Relaxed structures from a DFT study of these cases:
- a C vacancy with added 4 H near the interface of nitrided SiO2 on the polar faces of 4H-SiC
- a C vacancy near the interface of nitrided SiO2 on the polar faces of 4H-SiC

They can include metastable forms and reference structures, such as a clean host or a free molecule. Learned potentials proposed many of the starting structures, and made any amorphous part.

A periodic cell (C82H7N13O62Si122), relaxed in r2SCAN:
286
Lattice="11.0972 0 0 -0.4268 11.089 0 -0.4669 -0.38 26.8402" pbc="T T T"
C 7.98 0.701 0.532
C 2.021 2.059 0.704
C 6.338 6.514 0.748
C 3.283 7.287 0.684
C 0.204 7.948 0.676
C 10.124 2.939 0.785
C 1.211 5.059 0.85
N 5.001 1.377 0.909
N 8.37 8.784 0.874
N 5.402 9.564 0.853
N 2.445 10.249 0.928
N 10.538 10.97 0.884
N 7.09 3.608 0.96
N 4.19 4.284 0.96
N 9.245 5.824 0.995
Si 7.1 10.005 1.24
Si 1.571 0.323 1.346
Si 9.722 1.134 1.294
Si 6.676 1.903 1.337
Si 3.754 2.588 1.348
Si 5.024 7.851 1.268
Si 1.99 8.549 1.318
Si 10.041 9.287 1.282
Si 4.136 10.757 1.345
Si 0.759 3.334 1.411
Si 8.772 4.135 1.42
Si 5.838 4.776 1.427
Si 2.941 5.513 1.414
Si 8.045 7.075 1.395
Si -0.163 6.249 1.454
C 1.572 0.378 3.233
C 9.675 1.132 3.196
C 6.706 1.857 3.228
C 3.71 2.591 3.243
C 4.992 7.769 3.185
C 1.989 8.493 3.214
C 10.12 9.237 3.195
C 7.127 10.025 3.171
C 4.141 10.731 3.232
C 0.742 3.337 3.276
C 8.826 4.088 3.288
C 5.852 4.826 3.293
C 2.881 5.56 3.281
C -0.125 6.286 3.304
C 7.977 7.056 3.271
Si 3.709 9.002 3.843
Si 8.835 10.485 3.833
Si 6.279 0.14 3.857
Si 3.285 0.87 3.869
Si 0.29 1.609 3.859
Si 8.402 2.353 3.877
Si 5.422 3.088 3.889
Si 2.45 3.826 3.901
Si 10.542 4.561 3.911
Si 7.553 5.327 3.914
Si 4.58 6.061 3.896
Si 1.587 6.779 3.888
Si 9.687 7.537 3.896
Si 6.696 8.296 3.85
Si 0.716 9.735 3.852
C 0.284 1.617 5.742
C 3.711 8.999 5.75
C 0.723 9.733 5.747
C 8.836 10.478 5.743
C 6.286 0.139 5.755
C 3.288 0.872 5.761
C 8.407 2.351 5.772
C 5.428 3.091 5.78
C 2.444 3.829 5.787
C 10.543 4.569 5.791
C 7.553 5.323 5.796
C 4.577 6.061 5.786
C 1.583 6.776 5.773
C 9.686 7.536 5.785
C 6.692 8.281 5.762
Si 1.561 0.385 6.338
Si 9.685 1.111 6.38
Si 6.705 1.859 6.405
Si 3.724 2.594 6.403
Si 0.73 3.334 6.395
Si 8.829 4.083 6.398
Si 5.848 4.821 6.415
Si 2.873 5.557 6.406
Si -0.131 6.3 6.401
Si 7.976 7.049 6.412
Si 4.992 7.782 6.41
Si 2.002 8.494 6.375
Si 10.118 9.257 6.401
Si 7.13 9.997 6.395
Si 4.156 10.731 6.364
C 1.556 0.39 8.198
C 9.688 1.106 8.263
C 6.705 1.859 8.298
C 3.729 2.594 8.289
C 0.731 3.334 8.278
C 8.825 4.088 8.273
C 5.844 4.818 8.307
C 2.874 5.557 8.289
C -0.132 6.306 8.281
C 7.98 7.045 8.308
C 4.989 7.777 8.309
C 2.001 8.488 8.265
C 10.124 9.261 8.303
C 7.128 9.994 8.294
C 4.162 10.73 8.253
Si 2.42 10.246 8.713
Si -0.114 -0.099 8.925
Si 7.987 0.629 8.929
Si 4.999 1.357 8.935
Si 2.024 2.072 8.88
Si 10.091 2.838 8.862
Si 7.129 3.59 8.932
Si 4.141 4.319 8.947
Si 1.16 5.088 8.888
Si 9.267 5.804 8.928
Si 6.271 6.545 8.943
Si 0.299 8.019 8.946
Si 8.416 8.773 8.939
Si 5.42 9.497 8.943
Si 3.283 7.275 8.952
H 2.327 10.326 10.151
C 2.024 2.061 10.748
C 10.081 2.839 10.715
C -0.117 -0.081 10.838
C 7.991 0.634 10.831
C 5.013 1.355 10.836
C 7.14 3.595 10.83
C 1.161 5.095 10.754
C 9.27 5.798 10.833
C 6.276 6.541 10.841
C 8.43 8.777 10.837
C 4.147 4.307 10.859
C 3.275 7.239 10.865
C 0.29 7.999 10.861
C 5.439 9.487 10.85
Si 0.724 3.33 11.163
Si 9.703 1.151 11.439
Si 6.71 1.872 11.449
Si 8.863 4.065 11.439
Si 7.994 7.046 11.441
H 3.118 9.55 11.421
H 3.099 0.101 11.549
Si 3.701 2.576 11.466
Si 5.864 4.815 11.48
Si 2.844 5.515 11.494
Si -0.122 6.264 11.491
Si 4.987 7.747 11.495
Si 10.136 9.282 11.48
Si 7.14 9.999 11.463
Si 1.53 0.446 11.643
Si 1.974 8.409 11.613
H 1.482 9.968 11.57
Si 4.22 10.737 11.587
C 0.732 3.315 12.893
C 9.726 1.173 13.342
C 6.691 1.878 13.326
C 8.004 7.055 13.308
C 3.689 2.592 13.386
C 8.901 4.05 13.36
C 5.905 4.825 13.395
C 2.827 5.488 13.44
C 4.974 7.716 13.423
C 10.13 9.308 13.401
C 7.127 10.007 13.359
C -0.125 6.246 13.453
C 1.972 8.436 13.477
C 4.177 10.703 13.464
C 1.567 0.435 13.617
Si 8.411 2.361 13.936
Si 2.213 3.726 13.903
Si -0.376 4.386 13.908
Si 7.662 5.328 13.93
Si 6.287 0.158 14.004
Si 0.343 1.853 13.961
Si 5.427 3.121 14
Si 9.683 7.578 13.971
Si 6.707 8.259 13.98
Si 3.699 8.963 13.991
Si 8.821 10.554 13.959
Si 3.342 0.884 14.071
Si 4.556 5.955 14.06
Si 1.566 6.696 14.137
Si 0.722 9.73 14.133
C 0.722 3.33 15.219
O 7.943 5.449 15.548
H 6.715 8.251 15.461
O 8.419 2.206 15.58
O 3.508 8.899 15.617
O 8.588 10.749 15.599
N 6.345 0.425 15.741
O 3.665 0.984 15.693
O 4.558 5.684 15.703
N 9.512 7.764 15.686
N 5.394 3.111 15.763
N 1.625 6.749 15.91
N 0.746 9.4 15.878
Si 7.968 0.771 16.224
Si 5.095 1.478 16.331
H 0.705 3.322 16.308
Si 2.14 8.393 16.336
Si 8.977 6.313 16.447
Si 5.012 4.5 16.741
O 10.336 5.426 16.738
Si -0.622 8.753 16.737
Si 0.595 6.226 17.218
O 6.117 5.171 17.731
O 7.975 0.886 17.804
O 3.907 3.932 17.83
O 8.211 6.779 17.762
O 0.015 7.657 17.766
O 4.955 1.543 17.948
O 2.597 8.358 17.865
O 9.743 9.67 17.855
Si 6.866 6.353 18.536
O 1.15 5.628 18.641
O 5.944 7.678 18.695
O 0.285 0.636 18.828
Si 4.003 2.599 18.764
O 2.531 1.966 18.961
Si 10.009 10.462 19.234
Si 7.635 0.39 19.295
O 6.041 10.344 19.321
Si 2.473 8.832 19.387
O 2.07 10.398 19.365
Si 1.73 0.723 19.564
Si 5.54 8.844 19.747
O 9.011 -0.238 19.826
O 7.428 5.816 19.946
Si 0.678 6.363 20.049
O 3.954 8.787 20.024
O 10.135 6.22 20.135
O 1.439 7.818 20.132
O 7.404 1.735 20.156
O 4.613 2.842 20.232
O -0.373 9.794 20.567
Si 8.797 5.525 20.762
O 8.919 3.897 20.875
O 6.248 8.449 21.14
O 1.428 0.851 21.166
Si 7.914 2.712 21.356
O 1.184 5.623 21.404
Si 5.119 2.626 21.748
Si 0.213 10.666 21.829
O 6.543 3.385 21.923
O 5.418 1.076 22.143
O 8.564 6.145 22.227
O 7.587 10.433 22.172
O 8.654 1.84 22.508
Si 6.601 9.207 22.505
O 10.527 0.044 22.769
O 3.975 3.126 22.759
O 1.262 9.896 22.796
Si 8.974 0.329 23.005
Si 1.285 5.775 23.004
O 5.291 9.806 23.232
O 2.341 6.919 23.436
Si 5.27 0.236 23.52
Si 7.718 6.614 23.497
O 7.324 8.168 23.465
O 1.82 4.373 23.576
O 6.387 5.705 23.659
O -0.11 6.132 23.727
O 3.712 0.226 23.869
Si 3.179 3.662 24.047
Si 2.031 10.354 24.154
O 8.631 0.011 24.573
O 4.584 7.317 24.69
O 6.14 0.861 24.758
O 4.195 4.679 24.788
Si 5.291 5.861 24.825
O 8.623 6.534 24.814
Si 2.986 7.522 24.781
O 2.57 9.056 24.929
O 1.495 0.127 25.117
O 2.648 2.525 25.069
Si 10.115 6.051 25.088
O -0.06 2.158 25.195
O 8.26 2.368 25.338
O 9.974 4.467 25.448
Si 7.597 0.863 25.502
Si 1.415 1.649 25.671
Si 9.727 2.909 25.807
O 2.52 6.696 26.108
O -0.292 7.145 26.108
O 6.132 5.864 26.199
H 0.791 4.689 26.6

A periodic cell (C82H7N13O62Si122, charge +2), relaxed in HSE06:
286
Lattice="11.0972 0 0 -0.4268 11.089 0 -0.4669 -0.38 26.8402" pbc="T T T"
C 7.987 0.706 0.549
C 2.027 2.067 0.723
C 3.287 7.296 0.692
C 0.204 7.952 0.681
C 10.128 2.945 0.808
C 6.34 6.522 0.754
N 5.006 1.384 0.938
C 1.215 5.067 0.874
N 8.374 8.792 0.899
N 5.406 9.573 0.88
N 10.542 10.976 0.91
N 7.095 3.616 0.985
N 4.194 4.291 0.99
N 9.248 5.83 1.026
N 2.45 10.256 0.956
Si 9.726 1.14 1.304
Si 6.683 1.91 1.347
Si 5.028 7.859 1.278
Si 1.991 8.555 1.326
Si 10.045 9.293 1.291
Si 7.105 10.014 1.25
Si 1.575 0.331 1.354
Si 3.758 2.596 1.36
Si 0.764 3.34 1.421
Si 8.775 4.142 1.433
Si 5.843 4.785 1.438
Si 2.947 5.524 1.426
Si 8.047 7.083 1.405
Si 4.14 10.764 1.359
Si -0.161 6.257 1.467
C 9.677 1.14 3.213
C 6.709 1.866 3.243
C 4.995 7.777 3.199
C 1.992 8.502 3.229
C 10.124 9.244 3.211
C 7.132 10.033 3.185
C 1.574 0.386 3.252
C 3.712 2.6 3.263
C 0.744 3.346 3.295
C 8.829 4.095 3.307
C 5.855 4.834 3.311
C 2.882 5.57 3.301
C -0.122 6.297 3.325
C 7.979 7.064 3.287
C 4.144 10.739 3.252
Si 3.712 9.008 3.843
Si 8.839 10.492 3.834
Si 6.285 0.148 3.857
Si 3.287 0.877 3.87
Si 0.289 1.617 3.858
Si 8.404 2.36 3.881
Si 5.425 3.095 3.89
Si 2.452 3.836 3.901
Si 10.543 4.572 3.912
Si 7.555 5.337 3.917
Si 4.584 6.069 3.898
Si 1.59 6.791 3.896
Si 9.688 7.547 3.9
Si 6.698 8.305 3.851
Si 0.72 9.742 3.854
C 6.295 0.147 5.757
C 3.29 0.879 5.773
C 0.281 1.628 5.751
C 8.407 2.361 5.785
C 5.429 3.098 5.793
C 2.443 3.84 5.798
C 10.539 4.587 5.802
C 7.552 5.333 5.806
C 4.579 6.067 5.795
C 1.588 6.792 5.795
C 9.688 7.548 5.798
C 6.696 8.288 5.77
C 3.717 9.006 5.757
C 0.727 9.741 5.762
C 8.841 10.486 5.751
Si 1.559 0.393 6.319
Si 4.17 10.736 6.343
Si 9.68 1.117 6.373
Si 6.705 1.864 6.399
Si 3.726 2.604 6.383
Si 0.72 3.352 6.364
Si 8.824 4.094 6.392
Si 5.849 4.829 6.411
Si 2.878 5.569 6.401
Si -0.129 6.319 6.399
Si 7.978 7.057 6.407
Si 4.998 7.787 6.401
Si 2.014 8.513 6.377
Si 10.12 9.268 6.399
Si 7.136 10.002 6.386
C 1.547 0.414 8.204
C 4.184 10.732 8.233
C 9.68 1.111 8.267
C 6.696 1.864 8.306
C 3.716 2.603 8.303
C 0.702 3.37 8.278
C 8.816 4.101 8.276
C 5.841 4.82 8.312
C 2.879 5.566 8.295
C -0.127 6.331 8.291
C 7.984 7.05 8.312
C 4.998 7.775 8.31
C 2.018 8.52 8.298
C 10.131 9.276 8.314
C 7.138 9.995 8.294
Si 1.985 2.133 8.731
Si 2.45 10.286 8.698
Si 10.06 2.843 8.845
Si -0.127 -0.086 8.928
Si 7.977 0.628 8.921
Si 4.995 1.348 8.917
Si 7.122 3.593 8.926
Si 4.145 4.329 8.949
Si 1.164 5.119 8.874
Si 9.271 5.815 8.922
Si 6.279 6.541 8.939
Si 3.298 7.281 8.944
Si 0.312 8.046 8.939
Si 8.423 8.773 8.934
Si 5.437 9.489 8.917
H 2.457 10.549 10.138
H 2.484 1.114 10.202
C 10.067 2.824 10.699
C 1.177 5.073 10.743
C 7.96 0.621 10.827
C 4.951 1.282 10.841
C 2.081 1.944 10.828
C 7.13 3.571 10.826
C 9.29 5.802 10.83
C 6.292 6.514 10.841
C 8.448 8.761 10.836
C 5.478 9.433 10.835
C -0.178 -0.075 10.858
C 4.153 4.276 10.868
C 3.308 7.209 10.864
C 0.348 8.055 10.863
Si 0.686 3.321 11.121
Si 9.647 1.153 11.444
Si 8.857 4.063 11.433
Si 8.004 7.035 11.441
H 3.116 9.572 11.381
Si 6.692 1.848 11.451
Si 3.744 2.567 11.533
Si 5.874 4.798 11.49
Si 2.857 5.482 11.505
Si -0.104 6.266 11.493
Si 5.018 7.706 11.506
Si 10.131 9.278 11.498
Si 7.166 9.978 11.463
Si 2.03 8.316 11.62
H 1.721 10.352 11.587
Si 4.325 10.648 11.569
Si 1.329 0.45 11.807
C 0.756 3.269 12.85
C 9.709 1.172 13.342
C 6.673 1.871 13.316
C 8.904 4.04 13.342
C 8.006 7.048 13.302
C 7.112 9.998 13.349
C 3.69 2.593 13.415
C 5.911 4.813 13.398
C 2.825 5.481 13.434
C -0.117 6.244 13.431
C 4.976 7.701 13.425
C 1.972 8.457 13.447
C 10.121 9.306 13.405
C 4.131 10.692 13.411
C 1.523 0.447 13.698
Si 8.395 2.356 13.936
Si 2.206 3.725 13.894
Si -0.375 4.385 13.861
Si 7.67 5.323 13.931
Si 6.274 0.158 13.992
Si 0.307 1.868 13.991
Si 5.431 3.119 14.029
Si 9.679 7.57 13.976
Si 6.711 8.248 13.984
Si 3.698 8.944 13.991
Si 8.802 10.55 13.967
Si 3.325 0.886 14.081
Si 4.56 5.936 14.073
Si 1.564 6.689 14.141
Si 0.702 9.716 14.161
C 0.704 3.359 15.177
O 7.968 5.434 15.533
H 6.72 8.249 15.461
O 8.394 2.193 15.568
O 3.491 8.897 15.6
O 8.564 10.747 15.591
N 6.321 0.412 15.714
O 3.665 0.959 15.68
O 4.545 5.65 15.699
N 9.514 7.753 15.68
N 5.394 3.098 15.774
N 1.63 6.746 15.897
N 0.744 9.376 15.87
Si 7.942 0.762 16.224
Si 5.084 1.468 16.34
H 0.667 3.374 16.262
Si 2.137 8.384 16.347
Si 8.989 6.297 16.45
O 10.355 5.417 16.709
Si -0.625 8.739 16.745
Si 5.016 4.49 16.766
Si 0.602 6.214 17.224
O 6.125 5.182 17.718
O 8.215 6.767 17.748
O 0.023 7.643 17.75
O 7.927 0.88 17.791
O 3.919 3.915 17.842
O 9.765 9.668 17.848
O 4.938 1.527 17.943
O 2.595 8.363 17.86
Si 6.877 6.351 18.548
O 1.155 5.619 18.637
O 5.963 7.675 18.703
O 0.29 0.628 18.818
Si 3.997 2.581 18.783
O 2.527 1.952 18.947
Si 10.017 10.461 19.238
Si 7.623 0.378 19.298
O 6.033 10.334 19.315
Si 2.473 8.827 19.394
O 2.069 10.389 19.367
Si 1.728 0.713 19.567
O 9.005 -0.254 19.788
Si 5.542 8.837 19.756
O 7.45 5.804 19.939
O 3.955 8.768 20.01
O 10.148 6.194 20.134
Si 0.685 6.348 20.06
O 1.432 7.807 20.112
O 7.41 1.723 20.153
O 4.606 2.809 20.243
O -0.373 9.809 20.574
Si 8.809 5.503 20.769
O 8.922 3.878 20.867
O 1.428 0.855 21.161
O 6.239 8.459 21.15
Si 7.913 2.702 21.354
O 1.196 5.629 21.416
Si 5.122 2.618 21.762
Si 0.214 10.68 21.839
O 6.543 3.382 21.905
O 5.428 1.078 22.172
O 8.572 6.119 22.231
O 7.617 10.42 22.167
O 8.642 1.835 22.512
Si 6.621 9.208 22.512
O 10.534 0.067 22.774
O 3.986 3.129 22.77
O 1.263 9.918 22.808
Si 8.978 0.331 23.008
Si 1.297 5.77 23.018
O 5.33 9.815 23.258
Si 5.284 0.234 23.545
Si 7.732 6.606 23.498
O 2.349 6.912 23.456
O 7.349 8.158 23.452
O 1.833 4.367 23.575
O 6.397 5.709 23.681
O -0.092 6.122 23.751
O 3.728 0.209 23.894
Si 3.191 3.665 24.055
Si 2.035 10.357 24.169
O 8.63 0.017 24.575
O 4.585 7.32 24.71
O 6.144 0.866 24.787
O 4.202 4.684 24.799
Si 5.295 5.867 24.836
O 8.637 6.534 24.816
Si 2.989 7.523 24.795
O 2.551 9.05 24.942
O 1.511 0.137 25.139
O 2.66 2.537 25.088
Si 10.124 6.053 25.101
O -0.047 2.172 25.224
O 8.274 2.369 25.363
Si 7.605 0.869 25.507
O 9.982 4.477 25.489
Si 1.429 1.659 25.68
Si 9.737 2.917 25.824
O 2.533 6.711 26.136
O -0.297 7.143 26.137
O 6.12 5.871 26.222
H 0.788 4.697 26.625

A periodic cell (C82H7N13O62Si122, charge +2), relaxed in HSE06:
286
Lattice="11.0972 0 0 -0.4268 11.089 0 -0.4669 -0.38 26.8402" pbc="T T T"
C 7.983 0.707 0.548
C 2.024 2.067 0.721
C 3.282 7.297 0.69
C 0.199 7.953 0.679
C 10.124 2.946 0.807
C 6.334 6.524 0.753
N 5.002 1.385 0.936
C 1.21 5.067 0.872
N 8.368 8.793 0.897
N 5.401 9.574 0.879
N 10.538 10.977 0.908
N 7.089 3.616 0.983
N 4.19 4.291 0.986
N 9.241 5.831 1.022
N 2.445 10.257 0.954
Si 7.099 10.015 1.249
Si 9.722 1.141 1.303
Si 6.678 1.911 1.345
Si 5.022 7.86 1.277
Si 1.986 8.556 1.324
Si 10.039 9.294 1.289
Si 1.571 0.331 1.352
Si 3.754 2.597 1.358
Si 0.76 3.339 1.421
Si 8.769 4.143 1.429
Si 5.837 4.786 1.436
Si 2.942 5.524 1.421
Si 8.041 7.084 1.404
Si 4.135 10.765 1.358
Si -0.168 6.257 1.462
C 1.571 0.386 3.249
C 9.675 1.139 3.213
C 6.705 1.867 3.242
C 4.988 7.78 3.199
C 1.985 8.502 3.227
C 10.117 9.245 3.209
C 7.125 10.034 3.184
C 3.709 2.601 3.261
C 0.74 3.343 3.294
C 8.822 4.095 3.303
C 5.849 4.837 3.309
C 2.878 5.57 3.295
C -0.13 6.295 3.318
C 7.971 7.065 3.285
C 4.139 10.741 3.25
Si 3.705 9.011 3.843
Si 8.832 10.492 3.834
Si 6.279 0.15 3.856
Si 3.282 0.879 3.868
Si 0.288 1.614 3.86
Si 8.401 2.36 3.878
Si 5.422 3.098 3.888
Si 2.449 3.838 3.898
Si 10.537 4.57 3.905
Si 7.549 5.337 3.915
Si 4.577 6.072 3.897
Si 1.582 6.787 3.886
Si 9.681 7.546 3.896
Si 6.691 8.306 3.852
Si 0.712 9.744 3.85
C 6.287 0.151 5.757
C 3.285 0.885 5.771
C 0.285 1.62 5.759
C 8.408 2.358 5.78
C 5.428 3.102 5.79
C 2.44 3.843 5.795
C 10.534 4.58 5.793
C 7.548 5.333 5.804
C 4.572 6.074 5.795
C 1.576 6.784 5.777
C 9.678 7.546 5.793
C 6.685 8.291 5.772
C 3.704 9.012 5.758
C 0.715 9.741 5.757
C 8.83 10.484 5.752
Si 1.565 0.383 6.329
Si 4.16 10.746 6.345
Si 9.681 1.112 6.374
Si 6.707 1.867 6.395
Si 3.725 2.611 6.38
Si 0.719 3.35 6.357
Si 8.821 4.091 6.386
Si 5.844 4.835 6.41
Si 2.87 5.574 6.397
Si -0.14 6.311 6.386
Si 7.968 7.059 6.406
Si 4.985 7.796 6.404
Si 1.994 8.501 6.359
Si 10.108 9.265 6.396
Si 7.123 10.006 6.391
C 1.568 0.395 8.233
C 4.171 10.758 8.235
C 9.69 1.102 8.269
C 6.707 1.874 8.298
C 3.718 2.62 8.298
C 0.702 3.365 8.269
C 8.815 4.095 8.268
C 5.836 4.833 8.313
C 2.868 5.577 8.294
C -0.147 6.314 8.274
C 7.969 7.054 8.312
C 4.976 7.795 8.316
C 1.98 8.495 8.254
C 10.113 9.269 8.311
C 7.118 10.003 8.303
Si 1.99 2.133 8.719
Si 2.457 10.227 8.7
Si 10.062 2.838 8.839
Si -0.113 -0.104 8.926
Si 7.984 0.633 8.923
Si 5.01 1.379 8.915
Si 7.123 3.605 8.923
Si 4.137 4.35 8.945
Si 1.153 5.119 8.865
Si 9.253 5.809 8.916
Si 6.258 6.562 8.94
Si 3.267 7.302 8.937
Si 0.277 8.019 8.926
Si 8.399 8.779 8.933
Si 5.405 9.517 8.929
H 2.623 1.201 10.152
H 2.576 10.154 10.156
C 10.087 2.815 10.693
C 1.164 5.075 10.733
C 8.002 0.633 10.831
C 5.056 1.427 10.835
C 2.128 1.942 10.813
C 7.146 3.616 10.823
C 9.247 5.785 10.823
C 6.246 6.568 10.842
C 0.213 7.952 10.849
C 8.388 8.781 10.835
C -0.077 -0.119 10.857
C 4.14 4.346 10.865
C 3.231 7.321 10.867
C 5.352 9.524 10.855
Si 0.709 3.318 11.101
Si 9.713 1.133 11.444
Si 8.863 4.059 11.428
Si 7.973 7.044 11.438
H 3.198 -0.046 11.544
Si 6.754 1.905 11.454
Si 3.779 2.629 11.53
Si 5.871 4.837 11.487
Si 2.829 5.539 11.503
Si -0.16 6.222 11.486
Si 4.956 7.774 11.511
Si 10.091 9.25 11.492
H 1.614 9.852 11.498
Si 7.112 10.011 11.47
Si 1.833 8.314 11.625
Si 4.297 10.871 11.607
Si 1.491 0.377 11.753
C 0.79 3.248 12.828
C 9.746 1.151 13.337
C 6.71 1.874 13.326
C 8.923 4.027 13.336
C 8.005 7.043 13.299
C 3.719 2.592 13.412
C 5.92 4.819 13.394
C 2.829 5.477 13.431
C -0.118 6.214 13.434
C 4.969 7.708 13.424
C 10.125 9.285 13.401
C 7.123 9.998 13.355
C 1.961 8.418 13.458
C 4.188 10.701 13.455
C 1.598 0.381 13.633
Si 0.355 1.824 13.937
Si 8.432 2.345 13.938
Si 2.233 3.711 13.881
Si -0.354 4.35 13.853
Si 7.682 5.314 13.924
Si 6.308 0.157 14.02
Si 5.462 3.122 14.031
Si 9.68 7.549 13.976
Si 6.709 8.246 13.981
Si 3.695 8.949 13.979
Si 8.818 10.534 13.965
Si 3.375 0.878 14.094
Si 4.563 5.94 14.067
Si 1.566 6.669 14.149
Si 0.71 9.681 14.157
C 0.74 3.303 15.153
O 7.979 5.418 15.528
H 6.717 8.242 15.459
O 8.449 2.189 15.57
O 3.473 8.909 15.588
O 8.585 10.738 15.589
N 6.358 0.43 15.738
O 3.688 0.983 15.697
O 4.547 5.654 15.694
N 9.517 7.736 15.679
N 5.421 3.11 15.776
N 1.632 6.733 15.903
N 0.735 9.369 15.872
Si 7.983 0.766 16.235
H 0.702 3.303 16.239
Si 2.131 8.377 16.343
Si 5.115 1.483 16.351
Si 9.002 6.275 16.447
O 10.369 5.395 16.702
Si -0.631 8.726 16.747
Si 5.022 4.497 16.763
Si 0.607 6.201 17.228
O 6.125 5.191 17.72
O 8.234 6.743 17.749
O 7.978 0.888 17.802
O 3.922 3.917 17.834
O 0.021 7.629 17.75
O 2.597 8.357 17.854
O 9.761 9.653 17.854
O 4.966 1.544 17.954
Si 6.889 6.353 18.547
O 1.158 5.611 18.643
O 5.988 7.687 18.69
O 0.301 0.615 18.809
Si 4.006 2.589 18.783
O 2.539 1.945 18.939
Si 10.025 10.452 19.239
Si 7.645 0.383 19.302
O 6.049 10.343 19.304
Si 2.485 8.822 19.388
O 2.082 10.384 19.363
Si 1.739 0.707 19.56
Si 5.559 8.845 19.744
O 9.02 -0.257 19.803
O 7.452 5.809 19.943
O 3.971 8.767 19.994
O 10.152 6.2 20.138
Si 0.69 6.348 20.062
O 1.446 7.803 20.11
O 7.422 1.725 20.157
O 4.604 2.825 20.246
O -0.359 9.802 20.573
Si 8.813 5.509 20.772
O 8.927 3.884 20.871
O 6.252 8.467 21.14
O 1.435 0.852 21.153
Si 7.92 2.707 21.358
O 1.198 5.629 21.419
Si 5.124 2.625 21.763
Si 0.221 10.68 21.835
O 6.547 3.384 21.907
O 5.425 1.082 22.167
O 8.573 6.125 22.233
O 7.614 10.431 22.173
O 8.649 1.842 22.517
Si 6.621 9.213 22.508
O 10.537 0.068 22.767
O 3.99 3.134 22.774
O 1.268 9.921 22.808
Si 8.984 0.336 23.01
Si 1.297 5.772 23.02
O 5.322 9.815 23.245
O 7.345 8.163 23.45
Si 5.284 0.236 23.538
Si 7.73 6.612 23.498
O 2.345 6.917 23.457
O 1.834 4.37 23.579
O 6.396 5.714 23.68
O -0.094 6.122 23.751
O 3.73 0.214 23.895
Si 3.192 3.668 24.058
Si 2.037 10.361 24.169
O 8.641 0.022 24.579
O 4.583 7.324 24.709
O 6.149 0.861 24.78
O 4.202 4.688 24.802
Si 5.293 5.872 24.836
O 8.634 6.539 24.816
Si 2.987 7.528 24.794
O 2.552 9.056 24.943
O 1.509 0.14 25.136
O 2.659 2.539 25.089
Si 10.121 6.055 25.1
O -0.049 2.175 25.223
O 8.27 2.372 25.363
Si 7.607 0.869 25.505
O 9.976 4.48 25.488
Si 1.427 1.662 25.678
Si 9.734 2.919 25.823
O 2.529 6.714 26.134
O -0.3 7.145 26.135
O 6.118 5.877 26.222
H 0.782 4.693 26.622
